1. Y4NiMn3O12 [P-1]: r2SCANh largest site-resolved magnetic moment 3.30 μB, magnetisation μ$_{0M}$ 0.691 T, lowest energy among non-FM spin configurations, referenced to FM 4 meV per magnetic atom
2. Cl2 Cs1 Li1 [P4/nmm]: HSE06 calculated VBM–CBM gap 6.64 eV
3. As1 Mo2 S2 [P2$_{1}$/m]: r²SCAN cell volume per atom 17.2 Å^3/atom
4. Ga2 Se4 V1 [P-3m1]: r2SCAN+rVV10 magnetization M 0.00 μB/atom
5. spinel nickel orthogermanate: HSE06 cell volume per atom 9.9 Å^3/atom
6. Al1 Fe8 Ta2 Ti1 [P3m1], (11-20) facet: r²SCAN surface formation energy 2.63 J m⁻²
7. Heusler Fe$_{2}$MnSi, double counting: fixed, bands: pbesol, kelvin: 600: PBEsol+DMFT at 600 K with a fixed double counting, paramagnetic calculated paramagnetic-phase band gap from dynamical mean-field theory 0.0 eV, DMFT local moment m$_{loc}$ on long timescales 2.72 μB, largest equal-time local moment along one axis in DMFT 3.06 μB
8. Rb2Au5In3 [Ibam], (021) surface: r²SCAN WF 3.34 eV
9. KCu2NbS4 [Ama2]: r2SCAN+rVV10 crystallographic density D$_{x}$ 3.53 g/cm3, decomposition energy (negative if stable) -10 meV atom⁻¹, cohesive energy (E$_{coh}$) 4.51 eV atom⁻¹
10. Al2 Fe15 Nd2 [R-3m], (01-12) facet: r²SCAN surface formation energy 1.88 J m⁻²
11. Ni3 Zr7 [P6$_{3}$mc]: r²SCAN bulk elastic modulus 109 GPa
12. Al1 C1 Ta3 [Pm-3m], (310) facet: r²SCAN (remark: perhaps lowered by a distortion) surface formation energy 1.92 J m⁻²